Calculated properties

Crystal & Symmetry & System & Theory & Remark & Result \\
\hline
cesium ruthenium oxide Cs$_4$RuO$_4$ & I4/m, no. 87 & (001) facet, d$_{slab}$ = 11.8 Å & HSEsol & not the ground state & ionization potential (IP) 2.90 eV \\
TlMoOCl$_4$ & C2, no. 5 & isolated sheet, 1 ML & HSE12s & - & ionization potential (IP) 7.53 eV \\
ScInTe3 & Cc & Bi substituting for Te (next to 1 In and 2 Sc), 1 in 18 & rVV10 & - & energy of substitution 1.57 eV \\
intermetallic CaCuSn & P$\bar{6}$2m, no. 189 & (10$\bar{1}$0) facet, d$_{slab}$ = 12.7 Å & DFT (r2SCAN) & - & mean NN distance 2.806 Å; height difference between the highest and lowest nuclei in the film 11.50 Å; minimum distance between any two atoms 2.685 Å \\
lanthanum gold germanide LaAu$_3$Ge & Cm, no. 8 & (010) facet, d$_{slab}$ = 13.0 Å & DFT (r2SCAN) & - & DOS within ~0.2 eV of E$_F$ 0.438 states/eV per atom \\
ordered ZrSe$_{0.75}$Te$_{1.25}$ & Pm, no. 6 & isolated sheet, 2 ML & r²SCAN+D3(BJ) & doubtful: the average over energy may be far from the value at the Fermi level itself, and can even change the other way & DOS within ~0.2 eV of E$_F$ 0.144 states/eV per atom \\
α-GaBr$_2$ & Pnna, no. 52 & (001) facet, d$_{slab}$ = 15.0 Å & SOGGA & - & ionization potential (IP) 6.60 eV \\
Bi$_2$SbSe$_3$ & P$\bar{3}$m1, no. 164 & neutral interstitial bismuth ($\mathrm{Bi_{i}}$), 36-atom cell, μ$_i$ = μ$_i$(pure element) & TM & doubtful: it includes the strain energy of another functional's geometry & formation enthalpy 1.77 eV \\
lutetium oxide Lu$_2$O$_3$ & R$\bar{3}$c, no. 167 & (10$\bar{1}$1) facet, d$_{slab}$ = 9.2 Å & r²SCAN+D3(BJ) & - & specific surface energy 2.17 J/m² \\
strontium tantalum oxide Sr$_3$Ta$_4$O$_{12}$ & Im$\bar{3}$, no. 204 & zirconium on the strontium site ($\mathrm{Zr_{Sr}}$), 1/6 substitution & r²SCAN+SOC & - & DOS within ~0.4 eV of E$_F$ 0.276 states/eV per atom \\
6R-TaS$_2$ & - & arsenic on the tantalum site ($\mathrm{As_{Ta}}$) (site 2 of 2), 1/8 substitution & rVV10 & - & DOS within ~0.4 eV of E$_F$ 0.378 states/eV per atom \\
intermetallic Fe$_2$PtNi & I4/mmm, no. 139 & zinc on the iron site ($\mathrm{Zn_{Fe}}$), 1/16 substitution & hybrid DFT (HSE06) & doubtful & total spin moment m$_s$ of the cell 55.86 Bohr magnetons \\